Simulation summary

| compound | space group | theory | remark | result | experimental value |
|---|---|---|---|---|---|
| LiGe2N3 | Cmc21 | r2SCAN | - | high-frequency dielectric constant 4.81; ionic contribution to the dielectric constant 4.30; refr. index 2.19; birefringence 0.062; sub-gap reflectivity R 0.140; electronic polarizability volume 8.87 Å³ per formula unit | - |
| InLa5S8 | #82 | r2SCAN | - | high-frequency dielectric constant 8.24; ionic contribution to the dielectric constant 20.9; refr. index 2.87; birefringence 0.042; sub-gap reflectivity R 0.234; electronic polarizability volume 57.9 Å³ per formula unit | - |
| SnMn2MgO6 | #146 | HSE06 | - | high-frequency dielectric constant 5.94; refr. index 2.44; birefringence 0.110; sub-gap reflectivity R 0.175; electronic polarizability volume 16.1 Å³ per formula unit | - |
| ScSbSe3 | P21/m | r²SCAN and r²SCAN+rVV10 | - | high-frequency dielectric constant 9.57; ionic contribution to the dielectric constant 9.48; refr. index 3.09; birefringence 0.744; sub-gap reflectivity R 0.262; electronic polarizability volume 23.3 Å³ per formula unit | - |
| CuAu-type InCuS2 | - | r2SCAN | - | high-frequency dielectric constant 9.06; ionic contribution to the dielectric constant 3.07; refr. index 3.01; birefringence 0.136; sub-gap reflectivity R 0.251; electronic polarizability volume 14.8 Å³ per formula unit | InCuS2 (I-42d): size of the birefringence 0.0082 (ne < no); InCuS2 (chalcopyrite, I-42d): electronic permittivity 6.3 (from refractive index squared), refractive index 2.6 |
| WO3 | #57 | r2SCAN | has imaginary modes | high-frequency dielectric constant 5.16; refr. index 2.27; birefringence 0.326; sub-gap reflectivity R 0.151; electronic polarizability volume 7.74 Å³ per formula unit; highest infrared-active longitudinal optical mode frequency 1060 cm-1 | WO3 (P21/c): electronic permittivity 5 (300 K), refractive index 2.5 (single crystal, 298 K, mean of principal indices, modified Chaulnes method), size of the birefringence 0.42 (single crystal, 298 K, maximum birefringence, modified Chaulnes method) |
| AuCuSeS3 | #11 | r2SCAN | - | high-frequency dielectric constant 12.4; ionic contribution to the dielectric constant 0.88; refr. index 3.52; birefringence 0.726; sub-gap reflectivity R 0.311; electronic polarizability volume 23.3 Å³ per formula unit | - |
| Ag3YF6 | #167 | HSE06 | - | high-frequency dielectric constant 2.61; refr. index 1.62; birefringence 0.029; sub-gap reflectivity R 0.056; electronic polarizability volume 13.5 Å³ per formula unit | - |